Calculations on ZrRh<sub>5</sub>Al<sub>4</sub> (101) (P4/mmm, No. 123) (8.7-Å-thick slab) with GGA-PBEsol yield an electronic DOS in a window of about ±0.2 eV centered on the Fermi energy of 0.441 states/eV per atom.
With r2SCAN+rVV10, we obtain for a freestanding sheet of TiSbSe<sub>4</sub> (C2/m, No. 12) (3 ML) an electronic DOS in a window of about ±0.2 eV centered on the Fermi energy of 0.345 states/eV per atom.
Calculations on Al<sub>2</sub>VO<sub>5</sub> (010) (Cmcm, No. 63) (9.3-Å-thick slab) with vdW-DF-cx yield an electronic DOS in a window of about ±0.2 eV centered on the Fermi energy of 0.329 states/eV per atom, a spin polarization near E<sub>F</sub> of 99.70 % and a highest spin magnetic moment among all atomic sites of 1.383 Bohr magnetons.
Calculations on PdNiSn<sub>4</sub> (010) (P2<sub>1</sub>/c, No. 14) (10.4-Å-thick slab) with r2SCAN+rVV10 (remark: doubtful: the cells may differ in a second way, such as a distortion that only some of them made, so their differences needn't come from the stated change) yield an electronic DOS in a window of about ±0.2 eV centered on the Fermi energy of 0.363 states/eV per atom.
Calculations on Hf<sub>2</sub>TaMoSi<sub>2</sub> (100) (Pmn2<sub>1</sub>, No. 31) (7.0-Å-thick slab) with LDA yield an electronic DOS in a window of about ±0.2 eV centered on the Fermi energy of 0.708 states/eV per atom.
With LDA, we obtain for Ir<sub>2</sub>Ni<sub>3</sub> (R-3m, No. 166) an electronic DOS in a window of about ±0.2 eV centered on the Fermi energy of 1.831 states/eV per atom, a spin polarization near E<sub>F</sub> of -9.90 % and a highest spin magnetic moment among all atomic sites of 0.258 Bohr magnetons.
Calculations on a freestanding sheet of ordered VSnS<sub>2.5</sub>Se<sub>1.5</sub> (Cm, No. 8) (2 ML) with r2SCAN+D3(BJ) yield an electronic DOS in a window of about ±0.2 eV centered on the Fermi energy of 0.306 states/eV per atom, a spin polarization near E<sub>F</sub> of 70.22 % and a highest spin magnetic moment among all atomic sites of 1.266 Bohr magnetons.
With GGA-PBEsol, we obtain for ScHf<sub>4</sub>N<sub>4</sub> (I4/m, No. 87) an electronic DOS in a window of about ±0.2 eV centered on the Fermi energy of 0.332 states/eV per atom, a Voigt–Reuss–Hill shear modulus of 141.9 GPa, a Young's modulus (Voigt–Reuss–Hill average) of 351.3 GPa, a stiffness matrix element C11 of 401.4 GPa, a stiffness matrix element C12 of 131.2 GPa and a stiffness matrix element C13 of 111.0 GPa.
With r²SCAN, we obtain for NaReF<sub>6</sub> (001) (Fm-3m, No. 225) (8.4-Å-thick slab) an electronic DOS in a window of about ±0.2 eV centered on the Fermi energy of 0.719 states/eV per atom, a spin polarization near E<sub>F</sub> of 100 % and a highest spin magnetic moment among all atomic sites of 1.093 Bohr magnetons.
Calculations on Ti<sub>5</sub>In<sub>4</sub> (110) (I4/mmm, No. 139) (21.4-Å-thick slab) with r²SCAN yield an electronic DOS in a window of about ±0.2 eV centered on the Fermi energy of 0.833 states/eV per atom.
Calculations on a film, in (100) orientation, of CaZn<sub>2</sub>AlSi (thickness ≈ 12 Å, indexed as {100} in the underlying tetragonal cell, Sr substituted for the outermost Ca) with HSEsol+SOC yield an electronic DOS in a window of about ±0.2 eV centered on the Fermi energy of 0.293 states/eV per atom.
Calculations on NbWGe<sub>4</sub> (110) (C2/m, No. 12) (12.4-Å-thick slab) with SCAN yield an electronic DOS in a window of about ±0.2 eV centered on the Fermi energy of 0.446 states/eV per atom.
With mBEEF, we obtain for the (11-20) surface of BaSrPd2P2 (P-3m1) (4.1 Å film) an electronic DOS in a window of about ±0.2 eV centered on the Fermi energy of 0.383 states/eV per atom.
Calculations on the (010) surface of HfTi4N5 (Immm) (6.4 Å film) with GGA-PBEsol yield an electronic DOS in a window of about ±0.2 eV centered on the Fermi energy of 0.400 states/eV per atom.
With r²SCAN, we obtain for Mg<sub>2</sub>LaSnGe (100) (I4mm, No. 107) (13.2-Å-thick slab) an electronic DOS in a window of about ±0.2 eV centered on the Fermi energy of 0.556 states/eV per atom.
With HISS, we obtain for La<sub>2</sub>AsSe (110) (P4/mmm, No. 123) (6.1-Å-thick slab) an electronic DOS in a window of about ±0.2 eV centered on the Fermi energy of 0.389 states/eV per atom.
Calculations on Y<sub>3</sub>PdAg<sub>2</sub> (P-3m1, No. 164) with GGA-PBEsol yield an electronic DOS in a window of about ±0.2 eV centered on the Fermi energy of 0.666 states/eV per atom, a Voigt–Reuss–Hill shear modulus of 30.32 GPa, a Young's modulus (Voigt–Reuss–Hill average) of 81.13 GPa, a stiffness matrix element C11 of 125.5 GPa, a stiffness matrix element C12 of 66.17 GPa and a stiffness matrix element C13 of 58.87 GPa.
Calculations on theta-Al2Cu (I4/mcm) with GGA-PBEsol yield an electronic DOS in a window of about ±0.2 eV centered on the Fermi energy of 0.343 states/eV per atom.
Calculations on CaAg<sub>2</sub>ZnF<sub>8</sub> (010) (C2/m, No. 12) (10.3-Å-thick slab) with vdW-DF3-opt2 yield an electronic DOS in a window of about ±0.2 eV centered on the Fermi energy of 0.508 states/eV per atom.
With r2SCAN+D3(BJ), we obtain for the (001) surface of IrIn2O6 (Pnnm) (13.1 Å film) an electronic DOS in a window of about ±0.2 eV centered on the Fermi energy of 0.514 states/eV per atom.
Calculations on VW<sub>2</sub>Si<sub>6</sub> (001) (C222, No. 21) (19.3-Å-thick slab) with HISS yield an electronic DOS in a window of about ±0.2 eV centered on the Fermi energy of 0.223 states/eV per atom.
With optB88-vdW, we obtain for WCo<sub>3</sub>Al<sub>2</sub> (101) (P4/mmm, No. 123) (10.5-Å-thick slab) an electronic DOS in a window of about ±0.2 eV centered on the Fermi energy of 0.655 states/eV per atom, a spin polarization near E<sub>F</sub> of 5.19 % and a highest spin magnetic moment among all atomic sites of 0.793 Bohr magnetons.
Calculations on Pt<sub>7</sub>Ag<sub>6</sub> (10-11) (R-3m, No. 166) (13.5-Å-thick slab) with r2SCAN+SOC yield an electronic DOS in a window of about ±0.2 eV centered on the Fermi energy of 0.561 states/eV per atom.
With optB88-vdW, we obtain for a freestanding sheet of Hf<sub>2</sub>TiSe<sub>4</sub>Te<sub>2</sub> (Cm, No. 8) (layer count 1) an electronic DOS in a window of about ±0.2 eV centered on the Fermi energy of 0.268 states/eV per atom.
With GGA-PBEsol, we obtain for PuCu<sub>2</sub>Si<sub>2</sub> (100) (I4/mmm, No. 139) (7.9-Å-thick slab) (remark: not the ground state) an electronic DOS in a window of about ±0.2 eV centered on the Fermi energy of 1.815 states/eV per atom, a spin polarization near E<sub>F</sub> of 82.48 % and a highest spin magnetic moment among all atomic sites of 5.108 Bohr magnetons.
With GGA-PBEsol, we obtain for CrPt<sub>5</sub> (110) (P4/mmm, No. 123) (7.7-Å-thick slab) (remark: doubtful) an electronic DOS in a window of about ±0.2 eV centered on the Fermi energy of 1.254 states/eV per atom, a spin polarization near E<sub>F</sub> of -1.38 % and a highest spin magnetic moment among all atomic sites of 2.717 Bohr magnetons.
With HSE, we obtain for Fe<sub>2</sub>Ir<sub>3</sub>Zn (110) (P4/mmm, No. 123) (3.8-Å-thick slab) an electronic DOS in a window of about ±0.2 eV centered on the Fermi energy of 0.464 states/eV per atom, a spin polarization near E<sub>F</sub> of -6.77 % and a highest spin magnetic moment among all atomic sites of 3.569 Bohr magnetons.
With GGA-PBEsol, we obtain for Nb<sub>2</sub>CN (11-20) (P6<sub>3</sub>/mmc, No. 194) (7.8-Å-thick slab) an electronic DOS in a window of about ±0.2 eV centered on the Fermi energy of 0.561 states/eV per atom.
Calculations on LaIrRhSnP (100) (P4/nmm, No. 129) (4.1-Å-thick slab) with vdW-DF2 yield an electronic DOS in a window of about ±0.2 eV centered on the Fermi energy of 0.607 states/eV per atom.
With GGA-PBEsol, we obtain for Ti<sub>3</sub>FeN (110) (Cmcm, No. 63) (8.6-Å-thick slab) an electronic DOS in a window of about ±0.2 eV centered on the Fermi energy of 0.815 states/eV per atom.
Calculations on ZrCoC (10-10) (P-62m, No. 189) (10.3-Å-thick slab) with HSE (remark: doubtful: the cells may be in different spin or electronic states, so their differences needn't come from the stated change) yield an electronic DOS in a window of about ±0.2 eV centered on the Fermi energy of 0.106 states/eV per atom, a spin polarization near E<sub>F</sub> of 57.87 % and a highest spin magnetic moment among all atomic sites of 1.806 Bohr magnetons.
Calculations on FePd<sub>8</sub> (110) (I4/mmm, No. 139) (11.6-Å-thick slab) with BEEF-vdW yield an electronic DOS in a window of about ±0.2 eV centered on the Fermi energy of 1.065 states/eV per atom, a spin polarization near E<sub>F</sub> of -28.90 % and a highest spin magnetic moment among all atomic sites of 3.322 Bohr magnetons.